First-principles data

crystal; symmetry; case; theory; remark; result
fcc Cu; -; substitutional beryllium dopant (Be_Cu), 1.85% Be; SOGGA; -; N(E) within ~0.4 eV of EF 0.296 states/eV per atom
ZrTiSe₂Te₂; P3m1; neutral vacancy on the zirconium sublattice (V_Zr), 24-atom cell; r²SCAN+D3(BJ); -; N(E) within ~0.4 eV of EF 0.310 states/eV per atom
WAl₅; P6₃22; -; WC; -; N(E) within ~0.4 eV of EF 0.187 states/eV per atom
Sc₂InHf₂N₅; C2/m; -; r²SCAN; -; N(E) within ~0.4 eV of EF 0.224 states/eV per atom
Ba₃Ag₂; R3̄; lanthanum replacing barium (La_Ba) (14-fold site), 1 in 18; BLYP; -; N(E) within ~0.4 eV of EF 0.946 states/eV per atom
Mg₃Y₃IrCuZn; P3; neutral vacancy on the magnesium sublattice (V_Mg), 27-atom cell; r²SCAN+SOC; -; N(E) within ~0.4 eV of EF 0.727 states/eV per atom
Mn₂Co₂₁B₆; Fm3̄m; copper replacing cobalt (Cu_Co) (3-fold site), 1 in 21; HSE06; doubtful: the cells may be in different spin or electronic states, so their differences needn't come from the stated change; "N(E) within ~0.4 eV of EF 0.250 states/eV per atom; spin polarization near the Fermi level -26.19 %; total magnetic moment per cell 41.67 μB"
Cr8BC3; C2; -; r²SCAN; -; "N(E) within ~0.4 eV of EF 0.725 states/eV per atom; formation energy referenced to the Fddd phases of Cr₂B and Cr₂C -15.04 meV atom⁻¹"
TiW; Pmmn; neutral vacancy on the tungsten sublattice (V_W) (next to 8 Ti and 6 W), 32-atom cell; HSE12; -; N(E) within ~0.4 eV of EF 0.783 states/eV per atom
Nb₃ReSe₈; Cm; -; rev-vdW-DF2; -; N(E) within ~0.4 eV of EF 0.451 states/eV per atom
rock-salt InAs; -; tantalum replacing indium (Ta_In), 1 in 16; r²SCAN+D3(BJ)+SOC; -; N(E) within ~0.4 eV of EF 0.432 states/eV per atom
CaAu₆Ge₂; P4/mmm; -; r²SCAN; -; N(E) within ~0.4 eV of EF 0.292 states/eV per atom